First-principles data

nitrogen replacing a dangling-bond germanium atom back-bonded to three germanium atoms close to the Ge(001)–GeO₂ interface, 1.5 Å into the Ge from interface 2 by HSE06 (remark: one site in one model; shallow levels aren't counted) → stable charge state throughout the Ge band gap 0.00 e
Ge dangling bond (backed by three Ge) with added OH near the HfO₂/Ge(001) interface, 0.6 Å into the Ge from interface 2, the lower (001) face of Ge against HfO2 by TASK (remark: one site in one model; shallow levels aren't counted; a lower structure may be missing; the passivant also bonds to other atoms; a nearby site is lower; a lower state of another sort isn't counted; its depth differs with its charge) → stable charge state throughout the Ge band gap 0.00 e